Computed values

elementary step HCOO* + * → HCO* + O* on Pt(111) by rev-vdW-DF2 -> C–O distance in the transition state, breaking bond 2.00 Å, magnitude of the imaginary frequency at the transition state in the rigid-slab approximation 216 cm-1, q_ads(TS), net Bader charge -0.70 e, ZPE correction to E_a,fwd -0.08 eV
loss of one O atom from adsorbed HCHO to the Al/Ru-terminated RuAl(110) surface, leaving CH2* and O* by rev-vdW-DF2 -> C–O distance in the transition state, breaking bond 1.82 Å, magnitude of the imaginary frequency at the transition state in the rigid-slab approximation 497 cm-1, q_ads(TS), net Bader charge -1.36 e, ZPE correction to E_a,fwd -0.08 eV